Simulation summary

Cd3Se2Te in P63mc, Sb dopant on a Cd site (next to 4 Se), 1 out of 18
functional: GGA-PBEsol
remark: doubtful
net spin moment of the cell: 0.333 μB
largest spin moment on one atom: 0.059 μB

ordered Ga0.4Al0.6As0.6Sb0.4 in R3m, (11-20) facet, 6.2 Å thick film
functional: GGA-PBE
electron affinity: 4.87 eV

alpha-NaFeO2-type NaInO2 in R-3m, neutral Na vacancy, under +2.4% of biaxial strain in the (0001) plane (on the ordered crystal's own axes), 28-atom cell
functional: GGA-PBE
net spin moment of the cell: 1 μB
largest spin moment on one atom: 0.107 μB

ordered Sn0.2Ge0.8Se0.2Te0.8 in Cm, neutral Sn-on-Ge antisite defect (site 2 of 4), 30-atom host supercell
functional: r²SCAN+rVV10
calculated widest gap near the Fermi level: 0.620 eV
calculated gap between filled and empty levels: 0.620 eV

GeSi2 in P3m1, P substituting for Si (site 1 of 8), 1 in 32
functional: GFN1-xTB (tight binding)
calculated gap between filled and empty levels: 0.000 eV

BeCdSeS in Pmm2
functional: GGA-PBEsol
lattice constant a: 3.751 Å
lattice constant b: 3.833 Å
lattice constant c: 5.692 Å

PtTe in R-3m, In dopant on a Pt site, 1 out of 14
functional: GGA-PBEsol
density of states within about 0.4 eV of the Fermi level: 0.459 states/eV per atom

ordered Zr0.5Ti0.5Si in Pmn21, (100) facet, 3.7 Å thick film
functional: LDA
work function: 4.00 eV

lithium indium oxide in R-3m
functional: MACE-MPA-0 (machine-learned potential)
volume: 11.3 Å³ per atom

TiMoN2 in P-6m2
functional: MACE-MPA-0 (machine-learned potential)
shear modulus (Hill average): 140.6 GPa
Young's modulus (Hill average): 371.6 GPa
elastic constant C11: 580.7 GPa
elastic constant C12: 240.0 GPa
elastic constant C13: 190.0 GPa
elastic constant C33: 723.9 GPa

rock-salt titanium nitride, neutral O interstitial, 32-atom host supercell
functional: GGA-PBEsol
density of states within about 0.4 eV of the Fermi level: 0.424 states/eV per atom

Sr2HfZrS5O in Cm
functional: MACE-MPA-0 (machine-learned potential)
volume: 22.0 Å³ per atom